When Zn3SeS2 (space group Cmc21) is calculated with r²SCAN, the volume per atom is 21 Å^3/atom.